First-principles data

Crystal & System & Functional & Remark & Result \\
\hline
clean Ru(0001) & reaction Ru(EtCp)2 → C14H17Ru* + H* (by C-H scission; Ru(EtCp)2 = bis(ethylcyclopentadienyl)ruthenium) at a full inhibitor layer of chlorotrimethylsilane (bound by SiMe3Cl → SiC3H8Cl* + ½ H2; 2.5 per nm²), less one molecule per cell,, 1.57 nm² cell, gas at 10 Pa & transition-state theory on r2SCAN+rVV10 & not checked against measurements; the inhibitors move aside, over an unknown barrier; with estimated vibrations & Arrhenius activation energy for reaction from the adsorbed state (250 °C) 0.29 eV; log10(ν / s⁻¹) of the reaction out of the adsorbed state at 250 °C 13.1; common logarithm of the forward reaction rate coefficient (per second, from the adsorbed state) at 250 °C 10.3; log10(k_rev/s⁻¹) at 250 °C 7.2; log10 of the fraction of impinging molecules that react at 250 °C -1.1 \\
a-HfO2 (6.7 OH/nm²) & reaction C6H15OSi* + H2O → C6H16OSi + OH* at a full inhibitor layer of butyl(dimethylamino)dimethylsilane (bound by SiMe2(nBu)(NMe2) + H* → SiC6H15* + C2H7N; 2.5 per nm²), 1.19 nm² cell, gas at 10 Pa & transition-state theory on rev-vdW-DF2//r2SCAN+rVV10 & r2SCAN+rVV10 missed its lab check on layers' densities and losses; crowded by its periodic images; one patch of a glass that a learned potential made & Arrhenius activation energy for reaction from the adsorbed state (250 °C) 0.54 eV; common logarithm of the forward reaction rate coefficient (per second, from the adsorbed state) at 250 °C 7.9; log10 of the fraction of impinging molecules that react at 250 °C -1.9 \\
clean Cu(111) & reaction [C6H6N]* + Si(NCO)4 → NCO* + [C6H6N]Si(NCO)3 at a full inhibitor layer of aniline (bound by aniline → C6H6N* + ½ H2; 5.4 per nm²), less one molecule per cell,, 1.48 nm² cell, gas at 10 Pa & transition-state theory on optB88-vdW//r2SCAN+rVV10 & not checked against measurements; a higher saddle may lie on the way; a lower path may exist; an inhibitor lifts off the surface, over an unknown barrier; an unconfirmed saddle; its electronic state is in doubt; the true top may be higher; with estimated vibrations & Arrhenius activation energy for reaction from the adsorbed state (250 °C) 1.06 eV; common logarithm of the forward reaction rate coefficient (per second, from the adsorbed state) at 250 °C 1.6; log10(k_rev/s⁻¹) at 250 °C -0.3; log10 of the fraction of impinging molecules that react at 250 °C -11.4 \\
methylated amorphous SiO2 with 2.8 Si-CH3/nm² and 1.4 OH/nm² (model of SiOCH) & reaction O-H* + Ni(dmap)2 → O-Ni(dmap)* + Hdmap (Ni(dmap)2 = bis(1-dimethylamino-2-propoxo)nickel), 1.45 nm² cell, gas at 10 Pa & transition-state theory on optB88-vdW//r2SCAN+rVV10 & r2SCAN+rVV10 missed its lab check on sticking probabilities; a lower path may exist; a spin crossing wasn't calculated; its electronic state is in doubt; one patch of a glass that a learned potential made; the slab may have a lower form & Arrhenius activation energy for reaction from the adsorbed state (250 °C) 0.74 eV; common logarithm of the forward reaction rate coefficient (per second, from the adsorbed state) at 250 °C 6.9; log10(k_rev/s⁻¹) at 250 °C 12.5; log10 of the fraction of impinging molecules that react at 250 °C -1.4 \\